DFT results

With r2SCAN+D4, we obtain for Bi3SbTe4S2 in Pm (remark: doubtful: it includes the strain energy of another functional's geometry) an enthalpy of mixing ΔH_mix from the R-3m end members Bi2Te2S and Sb2Te2S of 1.866 meV/atom.

With DFT (PBEsol), we obtain for CdCaSrS3 in C2/c (using the SrCaMgS3 cell parameters) a mean distance to the closest neighbouring atom of 2.736 Å and a mean distance between the cadmium site and the 6 closest atoms of 2.755 Å.

With SevenNet-l3i5 (machine-learned potential), we obtain for ZnGeO3 in Amm2 (+1% strain applied along the [010] axis) an energy relative to the unstrained structure of 0.852 meV/atom and a uniaxial stress σ (positive in tension) of 1.850 GPa.

With DFT (PBEsol), we obtain for Pb3ZrSr4O12 in P-1 a ΔHf of -2.20 eV atom⁻¹.

Calculations on PdRb2Se2 in Immm (using the Cs2PdSe2 cell parameters) with DFT (PBEsol) yield a minimum optical phonon frequency ω_min at the Γ point (imaginary modes negative) of 42.89 1/cm.

With LAK, we obtain for PbInSb2 in R-3m a DOS within ~0.2 eV of EF of 0.619 states/eV per atom and an average Fermi velocity of 8.145 10⁵ m/s.

Calculations on InFeMn2 in F-43m with HSE06 hybrid DFT (remark: not the ground state; doubtful) yield a bulk modulus of 76 GPa.

Calculations on IrV in I4_1/amd (using the TaIr cell parameters) with PBEsol+DMFT yield a long-time d-shell moment in the paramagnet (maximum over sites) of 0.488 Bohr magnetons, a maximum equal-time d-shell moment of 1.956 Bohr magnetons and a quasiparticle mass renormalization of 1.430.

Calculations on GaInB2P4 in Amm2 with PET-MAD-S 1.6 (machine-learned potential) yield a bulk modulus of 107 GPa.

With DFT (PBEsol), we obtain for IrHf3Zr2 in R-3m a ΔHf of -0.35 eV atom⁻¹.

With r2SCAN meta-GGA, we obtain for In3GaSbAs3 in Amm2 (+1.2% biaxial strain in the (100) plane) a longest In bond length in the first coordination shell of 2.825 Å and an out-of-plane strain normal to (100) of -0.716 %.

Calculations on PtRhRu4 in P-6m2 with MS2 yield a DOS within ~0.2 eV of EF of 1.061 states/eV per atom.